Computed values

Q: What does r²SCAN+D3(BJ) give for C16H4Cl4N4 [P-1] (at 1.5 GPa) (remark: doubtful)?
A: The harmonic average of the effective mass of holes over crystal directions is 1.478 mₑ.

Task: estimate the r2SCAN meta-GGA result for Cd5Cu [Cmmm] (at a pressure of 2 GPa).
Answer: longest Cu–X distance (X = first-shell neighbor) 3.015 angstrom and relative change in volume ΔV/V0 -2.798 %

Task: estimate the r2SCAN meta-GGA result for RuCo2CuAl4 [I4/mmm] (ε_biax = +0.75% in the (001) plane).
Answer: density of electronic states g(E) within roughly 0.2 eV on either side of the Fermi level 0.355 states/eV per atom, E_strain 1.093 meV/atom and half-trace of the in-plane stress tensor (compression negative) 1.670 GPa

Q: What does r2SCAN meta-GGA give for Y2Ni2Sn [Immm]?
A: The density of electronic states g(E) within roughly 0.2 eV on either side of the Fermi level is 0.648 states/eV per atom.

Q: What does DFT (PBEsol) give for Ba2AlSnP [P21/m] (remark: doubtful: the gap is so narrow that the bands may be crossed or inverted)?
A: The computed direct band gap is 0.206 eV.

Q: What does DFT (PBEsol) give for LaYSn2Sb2O12 [P31m] (ε_biax = +2.25% in the (0001) plane) (remark: doubtful)?
A: The harmonic average of the effective mass of holes over crystal directions is 3.703 mₑ.

Task: estimate the DFT (PBEsol) result for In7GaAs5Sb3 [R3m].
Answer: ΔHf -0.14 eV per atom

Task: estimate the r2SCAN meta-GGA result for Co5PdCu2 [R3m].
Answer: crystal density 9.458 g/cc, ⟨dNN⟩ 2.487 angstrom, unit-cell parameter a 2.545 angstrom, unit-cell parameter c 49.59 angstrom and Cu-site bond length averaged over the 12 nearest neighbours 2.554 angstrom